First-principles data

PET-OMAD-S (machine-learned potential) predicts that Ta$_2$V$_3$MoC$_6$ (#156) has a lowest ω$_{opt}$(Γ) (< 0 if imaginary) of 68.22 1/cm. LAK predicts that TlGaBi$_2$ (#123) (+0.8% [100] uniaxial strain) (remark: doubtful) has an average Fermi velocity of 6.315 10⁵ m/s. PBEsol predicts that CaCH$_2$O$_3$Cl (#12) (-2% biaxial strain parallel to (001)) has a strain energy per atom of 4.879 meV atom⁻¹ and a ⟨σ$_∥$⟩ (tension positive) of -3.176 GPa. PBE predicts that Cu2PbNP (P4/mmm) (at 4 GPa) has a length of lattice vector a of 3.870 Å, a unit-cell parameter c of 5.218 Å, a mass per unit volume of 8.059 g/cm3, an average nearest-neighbor distance of 2.230 Å, a shortest Cu nearest-neighbour distance of 1.935 Å and a longest Cu bond length in the first coordination shell of 1.935 Å. HSE06@PBE predicts that Mg$_6$CdZnO$_8$ (#65) has a calculated energy gap of 3.73 eV. PBEsol gives HgSbSe$_2$ (#166) a mass per unit volume of 8.053 g/cm3, an average nearest-neighbor distance of 2.902 Å, a length of lattice vector a of 4.138 Å, a unit-cell parameter c of 20.03 Å and an average nearest-neighbor distance at the 6-coordinate Hg site of 2.941 Å. PBE predicts that Sr$_2$SnHfO$_6$ (#123) (remark: doubtful) has a calculated direct band gap of 2.800 eV. PBEsol predicts that Co$_3$Au (#221) (+3% [111] uniaxial strain) has a net magnetization of 1.33 μB/atom. PBEsol predicts that a sheet of FeCoO4 (remark: doubtful) has a shortest O nearest-neighbour distance of 1.845 Å. PBEsol gives Gd$_2$GeSi (#38) (+1.6% biaxial strain parallel to (001)) an average DOS within approximately ±0.2 eV of the Fermi level of 0.728 states/eV per atom, an average Fermi velocity of 3.158 10⁵ m/s, a spin polarization ratio near the Fermi energy of -26.15 %, a maximum site-projected spin moment of 6.868 μB, a strain energy per atom of 6.358 meV atom⁻¹ and a ⟨σ$_∥$⟩ (tension positive) of 2.970 GPa. LDA predicts that silica (SiO$_2$) (#227) has a length of lattice vector a of 7.426 Å, a mass per unit volume of 1.949 g/cm3 and an average nearest-neighbor distance of 1.608 Å. In experiments on SiO2 (Fd-3m), a = 7.18 Å (cristobalite, single crystal, cubic) and the density is 2.2 g/cm³ (β-cristobalite (high), high-temperature phase). HSE06+D3(BJ) gives Rb$_4$SrSe$_2$F$_2$ (#123) a calculated direct band gap of 2.071 eV.